MoPt2 (Immm), (010) surface, 7.9 Å film; DFT (PBEsol); ⟨d_NN⟩: 2.690 Å; film thickness (nucleus to nucleus): 5.825 Å; shortest interatomic distance: 2.671 Å
Al4Sr, (100) film, about 11 Å thick, with Sn for the outermost Al; DFT (PBEsol); ⟨d_NN⟩: 2.840 Å; distance between the outermost atomic planes: 9.837 Å; distance from a substituted site to the nearest host atom in the film: 2.821 Å
TaSi2 (tantalum disilicide) (No. 139), (001) face, 8.2 Å film; DFT (PBEsol); ⟨d_NN⟩: 2.542 Å; film thickness (nucleus to nucleus): 6.329 Å; shortest interatomic distance: 2.529 Å
L1₁-ordered CuPt(10-10) slab, 6.3 Å film; DFT (PBE); ⟨d_NN⟩: 2.597 Å; film thickness (nucleus to nucleus): 5.290 Å; shortest interatomic distance: 2.551 Å